## a Si dangling bond (backed by two O and one Si) with added O near the interface of SiO2 on Si(001) (model 2), 0.9 Å into the amorphous SiO2 from interface 1
HSE06 results
remark: one site in one model; a lower structure may be missing; the passivant also bonds to other atoms; this method missed its lab check
+1/0 CTL with respect to the VBM of Si: 0.57 eV
0/-1 CTL with respect to the VBM of Si: 0.95 eV

## interstitial H near the interface of Si3N4 on Si(001), 0.4 Å into the amorphous Si3N4 from interface 1, bonded to 1 N at charge +1, bonded to 1 Si at charge -1
HISS results
remark: one site in one model; one charge is only metastable; its rebonding leaves an atom further out short of a bond; its depth differs with its charge; the same calculation in HSE06 missed its lab check
+1/0 CTL with respect to the VBM of Si: 1.90 eV

## N at an O vacancy near the interface of La-doped HfO2/SiO2 on Si(001), 0.2 Å into the amorphous HfO2 from interface 2, the first interface of SiO2 with HfO2
HISS results
remark: one site in one model; one charge is only metastable; the same calculation in HSE06 missed its lab check
+1/0 CTL with respect to the VBM of Si: -1.66 eV